DFT results

| compound | symmetry | system | theory | result |
|---|---|---|---|---|
| GaAlNP | P3m1 | +1.5% uniaxial strain along [0001] | hybrid DFT (HSE06) | energy relative to the unstrained cell 2.746 meV/atom; uniaxial stress, positive in tension 3.879 GPa |
| ordered Sn0.3Si0.7 | I-4m2, tetragonal | -3% uniaxial strain parallel to [110] | SevenNet-l3i5 (machine-learned potential) | energy relative to the unstrained cell 4.611 meV/atom; uniaxial stress, positive in tension -1.951 GPa |
| ordered Mg0.6Zn0.4Se | I-4m2, tetragonal | +3% uniaxial strain parallel to [110] | DFT (r2SCAN) | energy relative to the unstrained cell 2.575 meV/atom; uniaxial stress, positive in tension 1.160 GPa |
| Mg2Zn3O5 | I4/mmm | +3% biaxial strain in the (001) plane | DFT-PBEsol | energy relative to the unstrained cell 12.53 meV/atom; mean in-plane stress, positive in tension 6.684 GPa |